Calculated properties

r2SCAN gives CsLi2AcF6 (Fm-3m, no. 225) (remark: without LO-TO splitting) a highest Γ-point phonon frequency of 420 1/cm.

r2SCAN+rVV10 predicts that Tl2Cd2TeO6 (C2/m, no. 12) has a volume per atom of 16.3 Å³/atom.

r2SCAN+rVV10 gives BaTeO3 (Pm-3m) a magnetic moment of 0.00 μB per atom.

HSE06 predicts that CsSbO3 (P21/m, no. 11) has a calculated Eg of 4.25 eV.

r2SCAN+rVV10 gives CaBi2Te4 (R-3m, no. 166) a heat of formation of -0.72 eV/atom.

PBEsol gives ZrBeSi (I41md, no. 109) an isochoric thermal pressure coefficient γV at room temperature calculated with PBEsol of 3.04 MPa/K.

r2SCAN predicts that CaMg (Pm-3m, no. 221) (wavelength: 633, thickness: 10) has a minimum plasma frequency over polarization directions of 6.01 eV, an energy Epl of the lowest-lying plasmon of 10.19 eV and a width of the photon-energy interval showing hyperbolic behaviour of 0.00 eV.

r2SCAN predicts that PdBe5 (F-43m, no. 216) has a theoretical density of 4.72 g cm⁻³, a decomposition energy ΔEd (compound minus competing phases) of -54 meV atom⁻¹, a cohesive energy per atom of 4.17 eV/atom and a total density of states (TDOS) at EF of 0.15 per eV per atom. As measured, PdBe5 (phase not stated) has a density of 4.67 g/cm³ (X-ray density).